Calculated properties

Calculations on rhombohedral Hg5Se2Te3 [R3m] (uniaxial strain ∥ [1-100]: +0.75%) with rev-vdW-DF2 yield a calculated band gap of 0.00 eV. Calculations on cubic BHfRu3 [Pm-3m] with mBEEF yield a volume of 13.4 Å³ per atom. With HSE06, we obtain for Mo3N2 [R-3m] a calculated band gap of 0.00 eV. With HSE06+D3(BJ), we obtain for hexagonal Al3InSe4 [P6_3mc] a volume of 24.8 Å³ per atom. Calculations on cubic NaSbZn [F-43m] with BEEF-vdW yield a lowest optical phonon at the zone centre (negative if imaginary) of 106.2 cm⁻¹. Calculations on palmierite-type O8Sr3V2 with revPBE0 yield a highest zone-centre vibration of the computed cell of 920.0 cm⁻¹. With PBEsol, we obtain for monoclinic CsIn2KO2 [Cm] a calculated smallest direct gap of 1.272 eV. Calculations on Zr2CSn [R-3m] with HSE06 yield a bulk modulus of 132 GPa. With PET-OMat-S (machine-learned potential), we obtain for tetragonal BCaPd3 [P4mm] (+1.5% shear deformation between [001] and [110]) (remark: without LO-TO splitting) a highest zone-center phonon frequency of 471 cm⁻¹. Calculations on tetragonal MnV2 [I4/mmm] (-1% equibiaxial strain in (110)) with MS-B86bl yield a volume of 12.0 Å³ per atom. Calculations on trigonal OTi6 [P-31m] (uniaxial strain ∥ [0001]: +2.4%) with HSE06 yield a calculated band gap of 0.00 eV. With mBEEF, we obtain for BaCaAg2Sn2 [Imm2] a density of states within about 0.2 eV of the Fermi level of 0.273 states/eV per atom. Calculations on orthorhombic Al6Ga3HfZr2 [Fmmm] with r2SCAN yield a volume of 17.3 Å³ per atom. With HSEsol, we obtain for orthorhombic B3Ga2P5 [Imm2] a calculated smallest direct gap of 0.809 eV. Calculations on tetragonal Br4CuSr [I4/mcm] with r2SCAN yield a largest spin moment on one atom of 0.492 μB. Calculations on cubic RhScZn4 [F-43m] (uniaxial strain ∥ [001]: +1.2%) with PBEsol+DMFT (remark: doubtful: differences from other cells or methods may come from unequal k-meshes, smearings or other settings) yield a calculated band gap of 0.30 eV. With GW (G₀W₀@r2SCAN), we obtain for monoclinic BNaO2 [Cc] a calculated band gap of 7.27 eV. With MACE-MPA-0 (machine-learned potential), we obtain for Sr2PdSn3 [Cm] a formation energy of -0.65 eV per atom. Calculations on monoclinic Au2LuO6Sc [P2/m] (+4.5% (100) biaxial strain, out-of-plane dimension fixed) with r2SCAN yield a lowest optical phonon at the zone centre (negative if imaginary) of -30.50 cm⁻¹. With r2SCAN, we obtain for orthorhombic CSi3W4 [Fmm2] a volume of 13.8 Å³ per atom. With LDA, we obtain for cubic Na2Rh [Fm-3m] a density of states within about 0.2 eV of the Fermi level of 1.910 states/eV per atom, a mean Fermi velocity of 1.335 10⁵ m/s, a spin polarisation near the Fermi level of -34.82 % and a largest spin moment on one atom of 0.238 μB. Calculations on hexagonal CsGdO2 [P6_3/mmc] with HSE06 yield a formation energy of -2.61 eV per atom. Calculations on Ag3AuAl4 [I4mm] with PET-OMAD-S (machine-learned potential) yield a formation energy of -0.17 eV per atom. Calculations on HfPt4S10 [C2/m] with r2SCAN+rVV10 yield a mean electron effective mass of 0.53 electron masses.